Calculated properties

formula	case	method	remark	result
(101) face of α-cristobalite (SiO₂) bearing 4.9 single silanols (≡Si–OH) per square nanometre	reaction O-H* + Ge(OEt)4 → O-Ge(OEt)3* + EtOH (first ligand exchange), 1.63 nm² cell	HSE06-D3(BJ)//r2SCAN+rVV10 with a ωB97M-V cluster correction	r2SCAN+rVV10 missed its lab check on barriers	E(TS) − E(adsorbed reactants) 0.99 eV; relative energy of the TS (separated reactants = 0) -0.39 eV
bare AlN(10-10)	etch step *AlCl2 + Cl2(g) → *AlCl2-Cl + Cl (on 1 Al and 1 N), where Cl is shared with Al (Cl2 splitting its Cl-Cl bond; once the site has reacted with 2 Cl2), 0.93 nm² cell	ωB97M-V//r2SCAN+rVV10	not checked against measurements; a barrierless path may exist; a higher saddle may lie on the way; a lower path may exist; the saddle covers only a later part of the step	energy barrier from the start of the reaction path 0.13 eV; transition-state energy vs. reactants at infinite separation -3.20 eV
amorphous Al2O3 with 7.2 F per nm²	ligand transfer F* + AlCl3 → Cl* + AlFCl2, which hands Cl to a top Al atom (originally bonded to 2 O and 2 F), 1.11 nm² cell	r2SCAN+rVV10	this method missed its lab check on barriers; one patch of a glass that a learned potential made; the barrier may be largely the molecule's release from another site; the surface is metastable, as it has a lower form	forward activation barrier starting from the adsorbed reactant 0.87 eV; transition-state energy vs. reactants at infinite separation -1.14 eV; reverse activation energy from the adsorbed products 0.69 eV; overall activation barrier including product desorption (maximum energy increase from any state to a subsequent one) 2.01 eV
Ge(001)-(2×1) with all other surface sites capped by H	reaction F* + H* → HF(g) (recombinative desorption) at neighbouring atoms of two dimers in one row (Ge-F and Ge-H), 2.56 nm² cell	HSE06-D3(BJ)//r2SCAN+rVV10 with a ωB97M-V cluster correction	r2SCAN+rVV10 missed its lab check on barriers	activation energy Ea 2.08 eV; reverse activation energy from the adsorbed products 0.40 eV; effective energy barrier including the desorption step (largest climb from any state to any later state) 2.09 eV
β-Si₃N₄(0001) surface with 6.0 NH₂/nm² and 6.0 NH/nm²	reaction N-SiF3* + NH3 → N-SiF2(NH2)* + HF (co-reactant's ligand exchange; following N-H* + SiF4 → N-SiF3* + HF; the grafted Si is bonded to one NH of the surface), 1.50 nm² cell	r2SCAN+rVV10	this method missed its lab check on barriers	E(TS) − E(adsorbed reactants) 0.85 eV; relative energy of the TS (separated reactants = 0) 0.30 eV; reverse activation energy relative to the adsorbed products 0.25 eV; overall Ea (max. rise from any state to a later state, incl. desorption) 1.46 eV
Si(111):H (1 H per top Si)	etch step (*Si)3Si(OCH3) + HF(g) → (*Si)2SiF(OCH3) + *SiH (HF breaking the Si-Si back bond), 1.15 nm² cell	HSE06-D3(BJ)//r2SCAN+rVV10 with a ωB97M-V cluster correction	r2SCAN+rVV10 missed its lab check on barriers	E(TS) − E(adsorbed reactants) 2.14 eV; relative TS energy (separated reactants = 0) 1.75 eV; reverse activation energy 2.32 eV
hydroxylated wurtzite ZnO(101̄0) with 3.0 terminal OH, 3.0 bridging OH and 3.0 H₂O per nm²	reaction O-H* + MgCp2 → O-Mg(C5H5)* + CpH (first ligand exchange), 1.34 nm² cell	RPBE//r2SCAN+rVV10	r2SCAN+rVV10 missed its lab check on barriers; a higher saddle may lie on the way; other bonds change too	surface reaction barrier from the adsorbed reactant, E_act 0.27 eV; saddle-point energy relative to the separated reactants 0.74 eV; reverse activation energy from the adsorbed products 1.10 eV; effective energy barrier including the desorption step (largest climb from any state to any later state) 0.74 eV
OH-covered bixbyite In₂O₃(111), bridging OH site density 3.4 per nm²	reaction O-H* + WF6 → O-WF5* + HF (first ligand exchange), 1.78 nm² cell	ωB97M-V//r2SCAN+rVV10	r2SCAN+rVV10 missed its lab check on barriers; other bonds change too	surface reaction barrier from the adsorbed reactant, E_act 1.02 eV; saddle-point energy relative to the separated reactants -1.33 eV; reverse activation energy from the adsorbed products 0.74 eV; effective energy barrier including the desorption step (largest climb from any state to any later state) 1.21 eV